1. clean C54-TiSi<sub>2</sub>(001) slab, F atom (in F4W; bonded to W; one of 2 alike) of reacted WF6 (split into F4W (on Si and Ti), F (on Si and Ti) and F (on Ti)), adsorbed at a surface density of 0.64 × 10¹⁴ per cm²: PBEsol ΔSCF on r²SCAN+rVV10 geometries (remark: its lab check passed, but had no case like this; the thin slab distorts; the surface is metastable, as it has a lower form; other products may be lower) core-level F 1s binding energy (from the Fermi level, calibrated to one measured line) 684.60 eV
2. AlMe3 adsorbed on β-Si3N4(10-10) with 4.5 NH2 and 4.5 NH per nm², molecularly adsorbed at 0.76 per nm²: r²SCAN+rVV10 (remark: not checked against measurements; counts from the monomer, though the vapour can be largely dimers) adsorption energy (negative if bound) -1.61 eV
3. yttrium-doped ZrO<sub>2</sub> in the polar Pca2_1 phase, Y on 6.25% of cation sites with compensating V_O on 1.56% of O sites, film orientation (001), biaxial strain +1%, alloy model: one Zr<sub>30</sub>Y<sub>2</sub>O<sub>63</sub> SQS, domain state: single, tensor axes: 1 = long axis, 3 = P direction from the fluorite reference: r²SCAN+rVV10 clamped-ion piezoelectric constant e33 0.59 C/m², internal-strain part of the piezoelectric constant e33 -2.38 C/m², clamped-ion elastic constant C33 407 GPa
4. 3C-SiC, P incorporated on the C sublattice (P<sub>C</sub>), [defect] = 1×10²⁰ cm⁻³, q = +1, ignoring scattering from mobile carriers: HSE06 (partly with r²SCAN force constants) + T-matrix and Boltzmann transport (remark: the same calculation in r2SCAN missed its lab check on dopants that give free carriers; the defect's scattering is probably a little low; may not be converged in the phonon mesh) reduction of the lattice thermal conductivity at 300 K 38 %, added thermal resistivity at 300 K 1.1 m K/kW
5. polar orthorhombic (Pca21) Hf0.5Zr0.5O2 with Sc on 6.25% of the cation sites and compensating vacancies on 1.56% of the O sites, (001) film at 0% biaxial strain, one quasi-random Hf15Zr15Sc2O63 cell: r²SCAN+rVV10 volume per cation site 33.51 Å³, mean polar displacement of the anions from their fluorite sites 0.272 Å, mean in-plane stress (positive if tensile) 0.0 GPa
6. interstitial hydrogen in amorphous indium gallium zinc oxide (In:Ga:Zn = 1:1:2), Δμ = 0 relative to ½H<sub>2</sub>, E<sub>F</sub> = CBM, sample 2 with 162 atoms: HSE06 (relaxed in HSE06) (remark: a learned potential made the glass; not checked against measurements; includes a lasting rearrangement of the glass) formation energy at the most stable site (charge -1, as a hydroxyl beside two trapped electrons) -0.57 eV
7. CCCC adsorbed on Ru(0001): RPBE//rev-vdW-DF2 (remark: the same calculation in rev-vdW-DF2 missed its lab check) formation energy (against CH4(g) and H2(g)) 7.39 eV
8. SrNiGe2 in Cmcm, r2SCAN structure, axes c < a < b: r²SCAN+SOC + Boltzmann transport with a constant mean free path (remark: not checked against measurements) transverse orbital magnetoresistance Δρ/ρ (averaged over three axes, with field times mean free path at 100 T nm) 1.8 %, transverse orbital magnetoresistance Δρ/ρ (averaged over three axes, with field times mean free path at 1000 T nm) 51 %, longitudinal orbital magnetoresistance Δρ/ρ (averaged over three axes, with field times mean free path at 100 T nm) 0.78 %, longitudinal orbital magnetoresistance Δρ/ρ (averaged over three axes, with field times mean free path at 1000 T nm) 17 %
9. an adlayer of AlCl on Al-terminated Al3Ta(110), 1.4 nm² cell: rev-vdW-DF2 work function (10.0 per nm²) 5.42 eV, mean Bader charge per adsorbate (10.0 per nm²) -0.09 e, work function (12.9 per nm²) 5.75 eV, mean Bader charge per adsorbate (12.9 per nm²) -0.04 e
10. α-quartz SiO2 in P3221, Hf on Si's site next to a vacancy of O, net spin 0 μB at charge +2 and 1 μB at charge +1, in a metastable form at charge +1: DD-r²SCAN (remark: it has rearranged away from the named sites; one charge is never the lowest (negative U); an unsure charge correction; one vibration describes it poorly; such values missed their lab check) Huang Rhys factor (charge +2, from the geometry of charge +1) 63, effective phonon energy (charge +2, along the +2/+1 configuration coordinate) 19 meV, Huang Rhys factor (charge +1, from the geometry of charge +2) 110, effective phonon energy (charge +1, along the +2/+1 configuration coordinate) 18 meV, emission width at 0 K (hole capture at charge +1) 0.48 eV
11. SrTiO<sub>3</sub> (perovskite), (110) film clamped to the lattice of CaRuO3, space group Imm2: PBEsol (remark: not checked against measurements) strain energy relative to the stress-free cell 53.2 meV per formula unit, mean in-plane stress (positive if tensile) -7.4 GPa, imposed biaxial strain (positive if tensile) -2.17 %
12. the aqueous equilibrium [CdCl3(H2O)3]⁻ ⇌ [CdCl3(OH)]²⁻ + 2 H2O + H⁺: ωB97M-V/C-PCM//B3LYP-D4 with no outer waters and a literature proton hydration energy (remark: the same calculation in ωB97M-V/SMD missed its lab check) pKa at 25 °C 10.9